Simulation summary

Crystal	Symmetry	Theory	Phonon free energy F_ph(50 K) [meV/atom]	Phonon free energy F_ph(100 K) [meV/atom]	Phonon free energy F_ph(200 K) [meV/atom]	Phonon free energy F_ph(298 K) [meV/atom]	Phonon free energy F_ph(600 K) [meV/atom]	Phonon free energy F_ph(1000 K) [meV/atom]
LaPtO3	Pbcm	DFT (r2SCAN)	55	52	39	17	-87	-282